crystal & symmetry & case & functional & remark & result \\
\hline
AgIrF$_{5}$ & C2/c & - & r²SCAN & - & 4d orbital population per Ag atom (occupied states) 9.9; barycentre of the filled part of the Ag 4d band referenced to the valence band edge E$_{v}$ -1.24 eV; 5d orbital population per Ir atom (occupied states) 6.5; barycentre of the filled part of the Ir 5d band referenced to the valence band edge E$_{v}$ -3.43 eV; 2p orbital population per F atom (occupied states) 5.5; barycentre of the filled part of the F 2p band referenced to the valence band edge E$_{v}$ -5.02 eV \\
Cs2PbTa6Cl18 & R-3 & - & r²SCAN & - & EFG tensor eigenvalue V$_{zz}$ for Cs 2.24 ×10²¹ V/m²; asymmetry parameter η of the Cs EFG tensor 0.00; magnitude of C$_{Q}$(Cs) 0.186 MHz; highest ν$_{NQR}$(Cs) 0.040 MHz; EFG tensor eigenvalue V$_{zz}$ for Pb -1.54 ×10²¹ V/m²; asymmetry parameter η of the Pb EFG tensor 0.00 \\
Sr$_{2}$Pd$_{4}$BiAs$_{3}$ & P$\bar{4}$m2 & - & r²SCAN & - & hyperbolic window width 0.00 eV; mean imaginary part of the interband dielectric function from 800 to 2500 nm 36 \\
Rh$_{3}$Zn$_{2}$Al & Cmmm & - & r²SCAN & - & CIE 1976 lightness 75; CIELAB a* 0.00; b* -1; chroma C* 1 \\
CaSbF$_{5}$ & P2$_{1}$/c & - & r²SCAN & - & hole mass 2° off the c-axis 2.1 m₀; hole effective mass along [010] 2.5 m₀; hole mass 2° off the bc-plane normal 20 m₀ \\
C$_{24}$H$_{16}$Cl$_{2}$CuN$_{2}$O$_{4}$ & P$\bar{1}$ & - & r2SCAN+rVV10 & - & Bader volume averaged over N sites 13.0 Å3; Bader volume averaged over H sites 6.0 Å3; Bader volume averaged over Cu sites 11.2 Å3; Bader volume averaged over C sites 10.1 Å3; Bader volume averaged over O sites 15.9 Å3; Bader volume averaged over Cl sites 31.5 Å3 \\
ScPd3Ga2 & P63/mmc & - & r²SCAN & metallic, and in good metals electrons carry most of the heat & bulk/shear modulus ratio 2.61; longitudinal wave velocity 4.90 km s⁻¹; speed of sound (transverse waves) 2.47 km s⁻¹; mean sound speed 2.77 km s⁻¹; Debye temperature (Θ$_{D}$) 328 K; κ$_{min}$ 0.87 W/m-K \\
Mg$_{2}$RhGe$_{2}$ & C2/m & - & r²SCAN & - & Bader volume averaged over Mg sites 6.5 Å3; Bader volume averaged over Rh sites 25.1 Å3; Bader volume averaged over Ge sites 25.3 Å3 \\
Nb2RuIr & P4/mmm & - & r²SCAN & - & bulk modulus B 258 GPa \\
Sc2CrTeO8 & Cmmm, #65 & - & r²SCAN & - & mean Cr spin magnetic moment including the spin polarization it induces 2 Bohr magnetons \\
Rb$_{4}$NpO$_{5}$ & I4 & - & r2SCAN+U & - & Bader volume averaged over Rb sites 26.2 Å3; Bader volume averaged over Np sites 16.2 Å3; Bader volume averaged over O sites 17.2 Å3 \\
Ir$_{2}$NbGa & I4/mmm & - & r²SCAN & - & average Ir Bader charge -1.02 e; average Nb Bader charge 1.54 e; average Ga Bader charge 0.50 e \\
K2Y2NpSe6 & C2/m & 237Np Mössbauer spectrum & r2SCAN+rVV10 & - & Np IS vs. NpAl$_{2}$ -1 mm/s \\
KCmTe$_{2}$ & R$\bar{3}$m & - & r2SCAN+rVV10 & - & Cm spin moment magnitude (with SOC) 6.69 Bohr magnetons \\
Nb$_{2}$RhIr$_{5}$ & Pbam & - & r²SCAN & - & Bader volume averaged over Nb sites 11.1 Å3; Bader volume averaged over Rh sites 14.4 Å3; Bader volume averaged over Ir sites 16.3 Å3 \\
La2Au3Zn6 & P-62m & - & r²SCAN & - & elastic shear modulus 17.6 GPa; modulus of elasticity in tension 49.1 GPa; lateral contraction ratio ν 0.40; mass density 9.49 g/cc; K 78.1 GPa; universal anisotropy index (5G_V/G$_{R}$ + K$_{V}$/K$_{R}$ − 6) 0.52 \\
C6H8Cl2CuN4 & P-1 & - & r2SCAN+rVV10 & - & 3d orbital population per Cu atom (occupied states) 9.3; barycentre of the filled part of the Cu 3d band referenced to the valence band edge E$_{v}$ -2.14 eV; 2p orbital population per C atom (occupied states) 2.9; barycentre of the filled part of the C 2p band referenced to the valence band edge E$_{v}$ -4.95 eV; 2p orbital population per N atom (occupied states) 3.4; barycentre of the filled part of the N 2p band referenced to the valence band edge E$_{v}$ -5.74 eV \\
YMg$_{14}$Hf & Amm2 & - & r²SCAN & - & worst-axis resistivity scaling figure of merit ρ$_{0}$ × λ 34.5 ×10⁻¹⁶ Ω m² \\
CsIn$_{2}$TiBr$_{6}$ & Cm & - & r2SCAN+U+rVV10 & - & E$_{form}$ -1.30 eV per atom \\
K$_{2}$Pu$_{2}$HfTe$_{6}$ & C2/m & - & r2SCAN+rVV10 & - & 5s orbital population per Te atom (occupied states) 1.7; barycentre of the filled part of the Te 5s band referenced to the valence band edge E$_{v}$ -10.59 eV; 5p orbital population per Te atom (occupied states) 4.6; barycentre of the filled part of the Te 5p band referenced to the valence band edge E$_{v}$ -2.16 eV \\
MgHfSn$_{2}$ & R$\bar{3}$m & - & r²SCAN & - & Re(ε) at 633 nm 7.3; ε$_{2}$ at 633 nm 34 \\
MoNi5Cu2 & I4/mmm & - & r²SCAN & - & absorption cross section per unit volume of a small sphere in water from 400 to 700 nm 9.8 μm²/μm³; absorption cross section per unit volume of a small sphere in water from 700 to 1350 nm 2.5 μm²/μm³ \\
CaBiS2F & P4/nmm & - & r2SCAN+rVV10 & - & m$_{h}$* (ab plane) 0.12 m₀; c-axis hole mass m$_{h}$,c 17 m₀ \\
Cs2CuCl7 & I4/mmm & - & r2SCAN+rVV10 & - & elastic shear modulus 9.1 GPa; modulus of elasticity in tension 23.5 GPa; lateral contraction ratio ν 0.29; mass density 3.37 g/cc; K 18.6 GPa; universal anisotropy index (5G_V/G$_{R}$ + K$_{V}$/K$_{R}$ − 6) 1.9 \\